First-principles data

crystal & case & method & remark & result \\
\hline
a-Ga-Zn-O (cation ratio Ga:Zn = 5:1) & O atom (bonded to 3 Ga at 1.88 to 1.92 Å), quenched structure 6, no defects & r²SCAN & such values missed their lab check; a learned potential made the glass & NQCC C_Q for ¹⁷O 6.51 MHz; asymmetry η_Q of the quadrupole coupling tensor 0.22 \\
cleavage of the Si–C bond in SiF3-C(SiH3)3 (model cluster for SiC or SiCO) by aqueous F⁻ & microsolvated by 3 extra waters, 1 mol/L etchant, associative route & LC-ωPBE-D3(BJ)/SMD//B3LYP-D4 & this method missed its lab check; no saddle was found, so a constrained structure stands in for it & Gibbs energy of the third transition state relative to the separated reactants (Si-C breaks, 25 °C) 95.1 kJ/mol \\